First-principles data

According to rev-vdW-DF2, the elementary step RuCl₂(CO)₃* → RuCl₂(CO)₂* + CO* on Ru(0001) at an O precoverage of 7.9 nm⁻² (1.02 nm² cell) (remark: this method missed its lab check on clean surfaces' barriers) has an activation energy (Ea) relative to the adsorbed reactant state of 0.52 eV, an Ea,app (from the gas-phase reactant) of -2.34 eV and a ΔETS relative to the clean surface (gas-phase reference for both) of 2.29 eV. At the r²SCAN+rVV10//rev-vdW-DF2 level, the reaction CH3CH2OH* → CH3CH2O* + H* on Ir(111) precovered with 2.5 Me-amd per nm² (1.61 nm² cell, Me-amd: N,N'-dimethylacetamidinate) (remark: the same calculation in rev-vdW-DF2 missed its lab check on clean surfaces' barriers) shows an activation energy (Ea) relative to the adsorbed reactant state of 0.64 eV and a reverse activation energy relative to the separately adsorbed products of 0.60 eV. According to optB88-vdW//rev-vdW-DF2, the reaction Al(N(CH3)2)* → Al* + N(CH3)2* on Al/Cu-terminated θ-CuAl2(101) (remark: the same calculation in rev-vdW-DF2 missed its lab check) has an activation energy (Ea) relative to the adsorbed reactant state of 0.50 eV. According to rev-vdW-DF2, the surface step chd* → cyclo[CH₂CHCHCHCHCH]* + H* on the Rh(111) surface carrying 3.0 preadsorbed CH₂CHCH₂ per nm² (1.01 nm² cell, chd: 1,3-cyclohexadiene) (remark: this method missed its lab check on clean surfaces' barriers; the layer rearranges into a higher form than its reference, and a lower one may exist; the barrier may be too high, as the path starts above the reactants' lowest state) has an activation energy (Ea) relative to the adsorbed reactant state of 0.33 eV. According to r²SCAN+rVV10//rev-vdW-DF2, the reaction HfHCpN* → HfH(Cp)* + N* on Hf/N-terminated HfN(100) (remark: the same calculation in rev-vdW-DF2 missed its lab check) has an activation energy (Ea) relative to the adsorbed reactant state of 2.88 eV. According to RPBE//rev-vdW-DF2, the reaction Mo(PhEt)2* → Mo(PhEt)* + PhEt* on Mo(110) precovered with 9.1 O per nm² (1.75 nm² cell, PhEt: ethylbenzene) (remark: includes a transfer of charge that depends on the cell, and is probably overstated; the path may rise further; only an estimate, as no saddle converged) has an activation energy (Ea) relative to the adsorbed reactant state of 2.08 eV. According to rev-vdW-DF2, loss of one H atom from adsorbed CH₃CHCHC to the surface, forming CH₂CHCHC* and H*, on Al-terminated Ni₂Al₃(10-11) (remark: this method missed its lab check) has an activation energy (Ea) relative to the adsorbed reactant state of 1.04 eV. According to RPBE//rev-vdW-DF2, the reaction Zr(CH3O)(MeCp)2(CH3)* → Zr(cyclo[C(CH2)CHCHCHCH])(CH3O)(MeCp)(CH3)* + H* on Si-terminated ZrSi2(021) (axes c < a < b) has an activation energy (Ea) relative to the adsorbed reactant state of 1.73 eV and an Ea,app (from the gas-phase reactant) of 1.78 eV. According to optB88-vdW//rev-vdW-DF2, the reaction Ru(C6H6)(chd)* → Ru(chd)* + C6H6* on Al/Ru-terminated RuAl(110) (chd: 1,3-cyclohexadiene) (remark: the same calculation in rev-vdW-DF2 missed its lab check; the path may rise further; only an estimate, as no saddle converged) has an activation energy (Ea) relative to the adsorbed reactant state of 1.42 eV and an Ea,app (from the gas-phase reactant) of 0.33 eV. According to RPBE//rev-vdW-DF2, the surface reaction C₂H₂(ads) → 2 CH(ads) on Al/Co-terminated CoAl(110) with 4.4 AlCl per nm² coadsorbed (0.91 nm² cell) (remark: the barrier may be too high, as the path starts above the reactants' lowest state) has an activation energy (Ea) relative to the adsorbed reactant state of 1.77 eV, a reverse activation energy relative to the separately adsorbed products of 1.43 eV and a ΔETS relative to the clean surface (gas-phase reference for both) of 0.24 eV. According to rev-vdW-DF2, the reaction Ni(EtCp)* → Ni(cyclo[C(CHCH3)CHCHCHCH])* + H* on Al-terminated NiAl(100) (remark: this method missed its lab check) has an activation energy (Ea) relative to the adsorbed reactant state of 0.77 eV.